Calculations on Ca₄SiN₄ in P1̄, #2 with r2SCAN yield a valence-band separation Ev1 − Ev2 of 0.06 eV.